{"formula": "ZrNb2Mn3", "sg": "P4/mmm", "xc": "r2SCAN", "mean Bader charge (Zr) [e]": 0.97, "mean Bader charge (Nb) [e]": 0.44, "mean Bader charge (Mn) [e]": -0.61}
{"formula": "Y10IrAl3", "sg": "P63/mmc", "xc": "r2SCAN", "mean Bader charge (Y) [e]": 1.01, "mean Bader charge (Ir) [e]": -3.26, "mean Bader charge (Al) [e]": -1.97}
{"formula": "SrCoIrB2", "sg": "I-4m2", "xc": "r2SCAN", "mean Bader charge (Sr) [e]": 1.41, "mean Bader charge (Co) [e]": 0.05, "mean Bader charge (Ir) [e]": -0.94, "mean Bader charge (B) [e]": -0.25}
{"formula": "C14H12Cl2O2", "sg": "P-1", "xc": "r2SCAN+rVV10", "mean Bader charge (C) [e]": 0.15, "mean Bader charge (H) [e]": 0.07, "mean Bader charge (O) [e]": -1.17, "mean Bader charge (Cl) [e]": -0.28}
{"formula": "SrY8", "sg": "Fmmm", "xc": "r2SCAN", "mean Bader charge (Sr) [e]": 0.96, "mean Bader charge (Y) [e]": -0.04}
{"formula": "Pd8InGe2", "sg": "Immm", "xc": "r2SCAN", "mean Bader charge (Pd) [e]": -0.22, "mean Bader charge (In) [e]": 0.84, "mean Bader charge (Ge) [e]": 0.48}
{"formula": "Na4PuMo4O16", "sg": "I41/a", "xc": "r2SCAN+U", "mean Bader charge (Na) [e]": 0.90, "mean Bader charge (Pu) [e]": 2.65, "mean Bader charge (Mo) [e]": 2.77, "mean Bader charge (O) [e]": -1.08}
{"formula": "NaCuPdF6", "sg": "P42nm", "xc": "r2SCAN+U", "mean Bader charge (Na) [e]": 0.90, "mean Bader charge (Cu) [e]": 1.48, "mean Bader charge (Pd) [e]": 1.63, "mean Bader charge (F) [e]": -0.67}
{"formula": "Zn3MnS4", "sg": "Pmn21", "xc": "r2SCAN", "mean Bader charge (Zn) [e]": 0.97, "mean Bader charge (Mn) [e]": 1.23, "mean Bader charge (S) [e]": -1.04}
{"formula": "C10H8F3NO3S", "sg": "P21", "xc": "r2SCAN+rVV10", "mean Bader charge (C) [e]": 0.45, "mean Bader charge (H) [e]": 0.08, "mean Bader charge (O) [e]": -1.23, "mean Bader charge (N) [e]": -1.25, "mean Bader charge (S) [e]": 1.83, "mean Bader charge (F) [e]": -0.67}
{"formula": "YNi4As2", "sg": "R-3m", "xc": "r2SCAN", "mean Bader charge (Y) [e]": 1.73, "mean Bader charge (Ni) [e]": -0.04, "mean Bader charge (As) [e]": -0.79}
{"formula": "Rb2Ag2SrI6", "sg": "C2/m", "xc": "r2SCAN+rVV10", "mean Bader charge (Rb) [e]": 0.85, "mean Bader charge (Ag) [e]": 0.33, "mean Bader charge (Sr) [e]": 1.54, "mean Bader charge (I) [e]": -0.65}
{"formula": "tetragonal Ba2MgSi2O7", "xc": "r2SCAN", "mean Bader charge (Ba) [e]": 1.64, "mean Bader charge (Mg) [e]": 1.76, "mean Bader charge (Si) [e]": 3.30, "mean Bader charge (O) [e]": -1.66}
{"formula": "KNa4BiO5", "sg": "C2/m", "xc": "r2SCAN", "mean Bader charge (K) [e]": 0.81, "mean Bader charge (Na) [e]": 0.86, "mean Bader charge (Bi) [e]": 2.45, "mean Bader charge (O) [e]": -1.34}
{"formula": "CaPbZn2F8", "sg": "I-4", "xc": "r2SCAN", "mean Bader charge (Ca) [e]": 1.71, "mean Bader charge (Pb) [e]": 1.65, "mean Bader charge (Zn) [e]": 1.49, "mean Bader charge (F) [e]": -0.79}
{"formula": "Cs2PuBr5Cl", "sg": "Cm", "xc": "r2SCAN+U", "mean Bader charge (Cs) [e]": 0.88, "mean Bader charge (Pu) [e]": 2.12, "mean Bader charge (Br) [e]": -0.64, "mean Bader charge (Cl) [e]": -0.68}
{"formula": "ordered Ba0.5Ca0.5ZnGa", "sg": "P-3m1", "xc": "r2SCAN", "mean Bader charge (Ba) [e]": 1.23, "mean Bader charge (Ca) [e]": 1.32, "mean Bader charge (Zn) [e]": -0.49, "mean Bader charge (Ga) [e]": -0.78}
{"formula": "MnAl5", "sg": "P-62m", "xc": "r2SCAN", "mean Bader charge (Mn) [e]": -0.72, "mean Bader charge (Al) [e]": 0.14}
{"formula": "C4H6S3", "sg": "P21/c", "xc": "r2SCAN+rVV10", "mean Bader charge (C) [e]": -0.22, "mean Bader charge (H) [e]": 0.06, "mean Bader charge (S) [e]": 0.17}
{"formula": "CsKAs2P", "sg": "Fmmm", "xc": "r2SCAN+rVV10", "mean Bader charge (Cs) [e]": 0.76, "mean Bader charge (K) [e]": 0.78, "mean Bader charge (As) [e]": -0.44, "mean Bader charge (P) [e]": -0.66}
{"formula": "C24H36F3NO2", "sg": "P1", "xc": "r2SCAN+rVV10", "mean Bader charge (C) [e]": 0.18, "mean Bader charge (H) [e]": 0.03, "mean Bader charge (O) [e]": -1.12, "mean Bader charge (N) [e]": -1.06, "mean Bader charge (F) [e]": -0.69}
{"formula": "Mn3Pd3Au2", "sg": "Pmmm", "xc": "r2SCAN", "mean Bader charge (Mn) [e]": 0.89, "mean Bader charge (Pd) [e]": -0.40, "mean Bader charge (Au) [e]": -0.73}
{"formula": "Sr2Ir3InSn4", "sg": "P-4m2", "xc": "r2SCAN", "mean Bader charge (Sr) [e]": 1.42, "mean Bader charge (Ir) [e]": -1.39, "mean Bader charge (In) [e]": 0.20, "mean Bader charge (Sn) [e]": 0.28}
{"formula": "Mn5FeRh6", "sg": "Immm", "xc": "r2SCAN", "mean Bader charge (Mn) [e]": 0.82, "mean Bader charge (Fe) [e]": 0.70, "mean Bader charge (Rh) [e]": -0.80}
{"formula": "C10H6F2N4", "sg": "P-1", "xc": "r2SCAN+rVV10", "mean Bader charge (C) [e]": 0.53, "mean Bader charge (H) [e]": 0.19, "mean Bader charge (N) [e]": -1.28, "mean Bader charge (F) [e]": -0.68}
{"formula": "BaLaNi2Sb2", "sg": "P-3m1", "xc": "r2SCAN+rVV10", "mean Bader charge (Ba) [e]": 1.26, "mean Bader charge (La) [e]": 1.56, "mean Bader charge (Ni) [e]": -0.49, "mean Bader charge (Sb) [e]": -0.92}
{"formula": "Ca2Ni", "sg": "Cmcm", "xc": "r2SCAN", "mean Bader charge (Ca) [e]": 0.71, "mean Bader charge (Ni) [e]": -1.42}
{"formula": "Ca3Cu2Ga4", "sg": "C2/m", "xc": "r2SCAN", "mean Bader charge (Ca) [e]": 1.36, "mean Bader charge (Cu) [e]": -0.67, "mean Bader charge (Ga) [e]": -0.68}
{"formula": "Pd8BiSe2", "sg": "P-1", "xc": "r2SCAN", "mean Bader charge (Pd) [e]": -0.06, "mean Bader charge (Bi) [e]": 0.66, "mean Bader charge (Se) [e]": -0.11}
{"formula": "ScHf3Al8", "sg": "R3m", "xc": "r2SCAN", "mean Bader charge (Sc) [e]": 1.37, "mean Bader charge (Hf) [e]": 0.86, "mean Bader charge (Al) [e]": -0.49}
{"formula": "LaY2Te3", "sg": "Immm", "xc": "r2SCAN+rVV10", "mean Bader charge (La) [e]": 1.43, "mean Bader charge (Y) [e]": 1.65, "mean Bader charge (Te) [e]": -1.58}
{"formula": "Ca2Cu2Sn3", "sg": "Cmcm", "xc": "r2SCAN", "mean Bader charge (Ca) [e]": 1.37, "mean Bader charge (Cu) [e]": -0.29, "mean Bader charge (Sn) [e]": -0.72}